Within DFT-r2SCAN, the (001) surface of Zr5Si2Bi (I4/mcm) is found to have a work function φ of 3.98 eV.
A (112)-oriented surface of Ac-Ir-In compound AcIr₂In₂ (P4/nmm) was studied in r²SCAN+rVV10, where its work function φ equals 4.03 eV.
The (114) surface of MnRhGe4 (I4/mcm) was studied in DFT-r2SCAN, where its work function φ equals 4.49 eV.
Within DFT-r2SCAN, a (101)-oriented surface of manganese iron silicide MnFeSi₂ (P2₁) is found to have a work function φ of 4.99 eV.
Within DFT-r2SCAN, a (110)-oriented surface of Pt-Au compound Pt₅Au₄ (I4/mmm) is found to have a work function φ of 5.50 eV.
Within DFT-PBEsol, a (021)-oriented surface of yttrium germanide YGe₃ (Cmcm) is found to have a work function φ of 4.47 eV.
A (010)-oriented surface of magnesium tin antimonide MgSn₂Sb₂ (Cmc2₁) was studied in r²SCAN+rVV10, where its work function φ equals 4.25 eV.
The (010) surface of Sc2HfS4 (Cmmm) was studied in DFT-r2SCAN, where its work function φ equals 4.01 eV.